We ran HSE06 on r²SCAN geometries on an O atom (bonded to 2 In and 2 Zn; 1.64 Å from the defect) at an O vacancy holding two H (charge +2; as one H on metal and a hydroxyl; the missing O was bonded to 3 In and 1 Zn; nearest metals In at 2.1 Å, In at 2.2 Å, Zn at 2.7 Å, In at 2.7 Å and Zn at 2.9 Å) in amorphous In-Ga-Zn oxide (In:Ga:Zn = 3:1:1) (remark: such values missed their lab check; a learned potential made the glass) and found that its oxygen-17 quadrupolar coupling C_Q is -2.92 MHz.
When an O atom (bonded to 1 In and 2 Ga; 2.40 Å from the defect) at an O vacancy holding one H (charge -1; as H on metal; the missing O was bonded to 1 In, 2 Ga and 1 Zn; nearest metals Ga at 1.8 Å, Ga at 2.2 Å, In at 2.5 Å, Ga at 3.0 Å and Zn at 3.2 Å) in a-In–Ga–Zn–O with cation ratio In:Ga:Zn = 3:2:1 is calculated with LAK on r²SCAN geometries (remark: such values missed their lab check; a learned potential made the glass; it may ionize in a larger cell; metals trap two of the electrons, and in HSE06 such forms are almost never as stable as charge +1; includes a lasting rearrangement of the glass), the oxygen-17 quadrupolar coupling C_Q is 4.71 MHz.
We ran LAK on r²SCAN geometries on an O atom (bonded to 4 In at 2.17 to 2.40 Å) in amorphous ternary oxide containing indium and zinc in a mole ratio of 5 to 1 (non-defective cell, melt-quench realization 3) (remark: such values missed their lab check; a learned potential made the glass) and found that its oxygen-17 quadrupolar coupling C_Q is 3.11 MHz.
We ran LAK on r²SCAN geometries on an O atom (bonded to 3 Ga; 2.71 Å from the defect) at an O vacancy with one H 4.0 Å away (charge +1; as H on metal; the missing O was bonded to 3 Ga; the metals nearest to the vacant site are Ga at 1.7 Å, Ga at 2.1 Å, Ga at 2.4 Å, Ga at 3.0 Å and Ga at 3.4 Å) in amorphous ternary oxide containing gallium and zinc in a mole ratio of 5 to 1 (remark: such values missed their lab check; a learned potential made the glass; includes a lasting rearrangement of the glass) and found that its oxygen-17 quadrupolar coupling C_Q is 5.15 MHz.